compound  symmetry  case  theory  remark  result
amorphous ternary oxide containing indium and zinc in a mole ratio of 1 to 3  -  O atom (bonded to 1 In and 3 Zn at 1.91 to 2.15 Å), defect-free, melt-quenched sample 1  r²SCAN  such values missed their lab check; a learned potential made the glass  ¹⁷O quadrupole coupling constant (C_Q) 2.78 MHz; ηQ 0.27
Si–H bond oxidation in Si(OH)3-H by aqueous H2O2  -  multistep oxidation in 1 M etchant with 3 extra explicit solvent waters  DLPNO-CCSD(T)/CBS//B3LYP-D4 plus ωB97M-V/SMD solvation  this method missed its lab check  ΔGRC relative to isolated reactants (T = 25 °C) 22.6 kJ/mol; Gibbs free energy of the first transition state (Si-O bond formation and H transfer) relative to the separated reactants at 25 °C 84.9 kJ/mol; Gibbs energy of the addition intermediate at 25 °C measured from the isolated reactants 83.1 kJ/mol; ΔG‡ of TS2 for H transfer with O–H formation, Si–H cleavage and O–O cleavage at 25 °C, measured from the separated reactants 126.2 kJ/mol; Gibbs free energy change from the separated reactants to the product complex at 25 °C -441.7 kJ/mol
dried a-SiO2 with strained, exposed Si sites and 1.4 free OH/nm²  -  reaction O-H* + SiMe3(NMe2) → O-SiMe3* + HNMe2 (SiMe3(NMe2) = (dimethylamino)trimethylsilane), simulation cell cross-section 1.45 nm²  r2SCAN+rVV10  one patch of a glass that a learned potential made; the slab has a lower form  product-state length of the newly formed Si–O bond 1.65 Å
non-crystalline Al2O3 carrying 7.2 OH per nm² of surface  -  C atom (bonded to 3 H and C) of intact adsorbed HNEtMe, adsorbed at an areal density of 0.90/nm²  HSE06 ΔSCF on r2SCAN+rVV10 geometries  one small patch, and a learned potential made the glass; the surface is metastable, as it has a lower form  C 1s XPS binding energy referred to the vacuum level of the surface before adsorption and calibrated to a single measured peak 290.66 eV
NH2/NH-terminated β-Si3N4(0001) with 6.0 NH2 nm⁻² and 6.0 NH nm⁻²  -  N atom (in C8H24N4Ta; bonded to 2 C and Ta; accepting an H bond from N; one of 4 alike) of the adsorbed product of the step N-H* + Ta(NMe2)5 → N-Ta(NMe2)4* + HNMe2, adsorbed at an areal density of 0.67/nm²  PBEsol ΔSCF on r2SCAN+rVV10 geometries  its lab check passed, but had no case like this; the product may have lower forms  N 1s XPS binding energy referred to the vacuum level of the surface before adsorption and calibrated to a single measured peak 401.80 eV; nitrogen 1s core-electron binding energy shift (ΔCEBE) from the same level in the substrate 1.25 eV
amorphous ternary oxide containing indium and gallium in a mole ratio of 1 to 5  -  O atom (bonded to 1 In and 2 Ga; 3.36 Å from the defect) at interstitial H (charge +1; as a hydroxyl; nearest metals Ga at 2.3 Å, Ga at 2.4 Å, Ga at 2.5 Å, In at 3.1 Å and In at 3.2 Å)  HSE06 on r2SCAN geometries  such values missed their lab check; a learned potential made the glass  ¹⁷O quadrupole coupling constant (C_Q) 5.49 MHz
beta-Ga2O3  C2/m, #12  (V_Ga–H_i) defect complex, charge -1, at a 4-fold site of Ga, Cs symmetry, local vibrational mode: the highest of 2, mainly a stretch of O-H  r²SCAN  -  deuterium isotopic shift Δν in the harmonic approximation (D substituted for the defect H) -973.0 cm⁻¹; harmonic frequency ratio r = ω(H)/ω(D) for deuterium substitution of the defect's hydrogen 1.374; harmonic wavenumber shift Δν for ¹⁸O-for-¹⁶O substitution at one oxygen atom 0.97 Å from the defect's hydrogen -11.6 cm⁻¹
Ge on Se's site in free-standing monolayer InSe  -  -  rev-vdW-DF2  such values missed their lab check  transition level ε(+1/+2) measured from the VBM -0.43 eV; transition level ε(+1/+2) measured down from the CBM 1.89 eV; position of the +2/+1 defect transition level relative to E_vac -6.59 eV; transition level ε(0/+1) measured from the VBM 0.08 eV; transition level ε(0/+1) measured down from the CBM 1.38 eV; position of the +1/0 defect transition level relative to E_vac -6.08 eV
perovskite modification of CaZrO3  -  (001) epitaxial film at a biaxial misfit strain of -3%, P21/m phase  r2SCAN+rVV10  not checked against measurements  fractional contribution of oxygen to the valence band edge 0.96; normalized projection of the CBM onto Zr atoms 0.85; normalized projection of the CBM onto O atoms 0.08; normalized projection of the CBM onto Ca atoms 0.07
P42/mnm SnO2 with [Pb_Sn] = 1.7×10²¹ cm⁻³ (6.25% of Sn sites)  -  non-SOC calculation, ordered array of neutral impurities, host at its undoped r2SCAN lattice constants  r²SCAN  the same calculation in HSE06 missed its lab check  theoretical doped-minus-undoped band gap difference using the host-like band edges -0.160 eV
amorphous silicon oxycarbide with 9% C and no H (modelled as Si42C10O64)  -  one CO2 molecule, at one cell's lowest site, centred 2.97 Å from the nearest atom of the undisturbed glass, closest contact O to O 2.96 Å  r2SCAN+rVV10  not checked against measurements; the glass is a bond-switching model; for the intact gas, which may also react with the glass  incorporation energy relative to the isolated gas species (negative if bound) -0.45 eV; zero-point correction to the dissolution energy 0.02 eV
amorphous ternary oxide containing indium and gallium in a mole ratio of 3 to 1  -  Ga atom (neighbours O at 1.84, 1.95, 1.96 and 1.98 Å; H at 1.76 Å; nearest metal In at 2.95 Å; 1.76 Å from the defect) at an O vacancy holding one H (charge +1; as H on metal; the missing O was bonded to 1 In and 2 Ga; nearest metals Ga at 2.1 Å, In at 2.3 Å, Ga at 2.7 Å, Ga at 3.3 Å and In at 3.5 Å)  LAK ΔSCF on r2SCAN geometries  not checked against measurements; a learned potential made the glass; without the cell's charged background, about 0.2 eV higher per unit of positive charge  ΔBE(Ga 2p) relative to the Ga mean in the defect-free film 0.26 eV
Cu2O(100) with 5.6×10¹⁴ cm⁻² bridging OH (copper native oxide model)  -  reaction O-H* + hexyne → O-(hexyne·H)* (hexyne = 3-hexyne), simulation cell cross-section 1.43 nm²  rev-vdW-DF2//r2SCAN+rVV10  not checked against measurements  reaction energy from the separated reactants to the adsorbed products -1.33 eV
gas-phase dissociative ionization e⁻ + Me2NNH2 → CH3N(CH2)NH2⁺ + H + 2 e⁻  -  parent molecule: 1,1-dimethylhydrazine  r2SCAN-D4//ωB97X-D3(BJ)  -  thermodynamic threshold (T = 0 K) 9.38 eV
carbon dangling bond back-bonded to three silicon atoms near the interface of SiO2 on the polar basal faces of 4H-SiC (model #2)  -  0.8 Å into the 4H-SiC from interface 2, the C face, (000-1), of 4H-SiC against SiO2, total charge 0, reaction: C• + H2 → C-H + H  r2SCAN + harmonic transition-state theory  one path at one site in one model; only H's modes are counted; no tunnelling; the same calculation in HSE06 missed its lab check  deuterium kinetic isotope effect (kH/kD) on the forward rate constant at 125 °C 3.0; deuterium kinetic isotope effect (kH/kD) on the forward rate constant at 400 °C 2.4; hydrogen/deuterium rate ratio of the back reaction at 125 °C 2.0; hydrogen/deuterium rate ratio of the back reaction at 400 °C 1.8
unsupported 8-cation-layer ZrO2 (112) slab cleaved from the tetragonal P42/nmc phase  -  3 O removed from each face of the 37 Å² slab cell with 2 F added for each one, indexed using cell edges of 3.6, 3.6 and 5.2 Å  r2SCAN+rVV10  not checked against measurements; it may have no barrier to the lower form; only metastable  specific surface energy (mean of both faces, relative to the crystal and free HF and H2O at 0 K) -1.13 J m-2; energy with respect to the bulk monoclinic (P21/c) phase and isolated HF and H2O molecules at 0 K -264.3 meV per cation; substitution energy per O replaced with 2 F, relative to the clean slab, with HF as reactant and H2O as by-product (negative if exothermic) -2.361 eV; E_rel with respect to the lowest minimum located for this film 2 meV per cation; abs. face-to-face vacuum-level offset 0.00 eV; ionization potential change ΔI compared with the bare slab (bulk valence band top to vacuum level, both faces averaged) 3.58 eV